Calculated properties

* Bi2PdO4 (space group I4cm): r2SCAN electrons per atom (filled shells, Bi 6s) 1.7, band centre from the Fermi level (filled shells, Bi 6s) -10.82 eV, electrons per atom (filled shells, Bi 6p) 1.5, band centre from the Fermi level (filled shells, Bi 6p) -5.38 eV, electrons per atom (filled shells, Pd 4d) 8.5, band centre from the Fermi level (filled shells, Pd 4d) -3.32 eV
* PbAt2 (space group R-3m): r²SCAN+rVV10 electron mass (in the ab plane) 0.19 m_e, electron mass (along c) 0.57 m_e
* Li4Au5 (space group I4/mmm): r2SCAN states at the Fermi level per eV per atom of its element (Au 5d) 0.042
* Rb3Ce2MgS6 (space group C2/m): r²SCAN+rVV10 volume 27 Å³ per atom